Computed values

RbSm3F10 (Fm-3m), (100) surface, ending in Sm over half a plane of Rb and 4 F | r2SCAN meta-GGA | change in distance of the outermost Sm atoms from the slab midplane on relaxation: -1.11 Å
orthorhombic CaMg2Au (Cmcm, No. 63), (010) face, Ca termination above 2 Mg | r2SCAN meta-GGA | change in distance of the outermost Ca atoms from the slab midplane on relaxation: -0.12 Å
orthorhombic Sc5Ge2Te2 (Cmce, No. 64), (001) face, 2 Sc termination above Ge | r2SCAN meta-GGA | change in distance of the outermost Sc atoms from the slab midplane on relaxation: -0.18 Å
tetragonal MnTi2O4 (I41/a, No. 88), (101) face, a half-occupied layer of Ti termination above Mn | r²SCAN+U | change in distance of the outermost Ti atoms from the slab midplane on relaxation: -0.15 Å
monoclinic Ge2SbS3 (P21/m, No. 11), (10-1) face, S termination above 2 S | r²SCAN+rVV10 | change in distance of the outermost S atoms from the slab midplane on relaxation: -0.24 Å
hexagonal SrPd5 (P6/mmm, No. 191), (10-11) face, a half-occupied layer of Pd termination above Pd and SrPd2 | r2SCAN meta-GGA | change in distance of the outermost Pd atoms from the slab midplane on relaxation: -0.07 Å
DyPd2Si2 (I4/mmm), (101) surface, ending in half a plane of Dy over Pd | r2SCAN meta-GGA | change in distance of the outermost Dy atoms from the slab midplane on relaxation: -0.37 Å
cubic NpAl2 (Fd-3m, No. 227), (100) face, a half-occupied layer of Al termination above Np | r2SCAN meta-GGA | change in distance of the outermost Al atoms from the slab midplane on relaxation: -0.12 Å
B2 YIr (Pm-3m, No. 221), (110) face, YIr termination above YIr | r2SCAN meta-GGA | change in distance of the outermost Ir atoms from the slab midplane on relaxation: -0.18 Å | change in distance of the outermost Y atoms from the slab midplane on relaxation: 0.07 Å
monoclinic SrCu2(SeO3)2Cl2 (P21, No. 4), (101) face, Cl termination above CuCl, SeO and SrO | r2SCAN meta-GGA | change in distance of the outermost Cl atoms from the slab midplane on relaxation: -0.05 Å
Ag2VO2(PO4) (C2/m), (201) surface, ending in 2 Ag over O | r2SCAN meta-GGA | change in distance of the outermost Ag atoms from the slab midplane on relaxation: -0.48 Å
cubic rubidium fluorosilicate (Fm-3m, No. 225), (110) face, 2 F termination above Rb2SiF2 | r2SCAN meta-GGA | change in distance of the outermost F atoms from the slab midplane on relaxation: -0.10 Å
Fe2P-type Pd2Ge, (10-10) face, Pd termination above Ge, Pd and Pd2Ge | r2SCAN meta-GGA | change in distance of the outermost Pd atoms from the slab midplane on relaxation: -0.23 Å
L21 Co2MnGe, (111) face, a half-occupied layer of Mn termination above Co | r2SCAN meta-GGA | change in distance of the outermost Mn atoms from the slab midplane on relaxation: -0.05 Å
Sc9Al3N2 (P-3m1), (0001) surface, ending in Sc3Al over N, Sc3Al and N | r2SCAN meta-GGA | change in distance of the outermost Sc atoms from the slab midplane on relaxation: 0.03 Å | change in distance of the outermost Al atoms from the slab midplane on relaxation: -0.06 Å
cubic SrRuO3 (Pm-3m), (221) surface, ending in half a plane of RuO2 over SrO | r2SCAN meta-GGA | change in distance of the outermost Ru atoms from the slab midplane on relaxation: -0.48 Å | change in distance of the outermost O atoms from the slab midplane on relaxation: -0.37 Å
USb2O6 (C2/m), (11-1) surface, ending in 2 O over O | r²SCAN+rVV10 | change in distance of the outermost O atoms from the slab midplane on relaxation: -0.03 Å
monoclinic C3H4KN7O (P21, No. 4), (10-1) face, K (out of KH) termination above O, H (out of KH) and HN2 | r²SCAN+rVV10 | change in distance of the outermost K atoms from the slab midplane on relaxation: -0.07 Å
Pr3RuI3 (P21/m), (100) surface, ending in I over I and Pr | r²SCAN+rVV10 | change in distance of the outermost I atoms from the slab midplane on relaxation: 0.03 Å
Heusler Pd2TiAl, (100) face, a half-occupied layer of Pd termination above TiAl | r2SCAN meta-GGA | change in distance of the outermost Pd atoms from the slab midplane on relaxation: -0.20 Å
tetragonal CeIr2Si2 (I4/mmm, No. 139), (103) face, Ir termination above Si, pattern: 1 of 2 that end so | r2SCAN meta-GGA | change in distance of the outermost Ir atoms from the slab midplane on relaxation: -0.40 Å
tetragonal YFe2Si2 (I4/mmm, No. 139), (101) face, a half-occupied layer of Y termination above Fe | r2SCAN meta-GGA | change in distance of the outermost Y atoms from the slab midplane on relaxation: -0.26 Å
HfGe (Fm-3m), (111) surface, ending in half a plane of Ge over Hf | r2SCAN meta-GGA | change in distance of the outermost Ge atoms from the slab midplane on relaxation: 0.00 Å
tetragonal BiZr2O2 (I4/mmm, No. 139), (101) face, Zr termination above O | r2SCAN meta-GGA | change in distance of the outermost Zr atoms from the slab midplane on relaxation: -0.42 Å